When Zn5S4Se (space group I-4m2) is calculated with DFT (r2SCAN), the electron band mass is 0.18 mₑ.

We ran revPBE on a sheet of GeSb2SeTe3 (remark: doubtful) and found that its EA is 4.99 eV.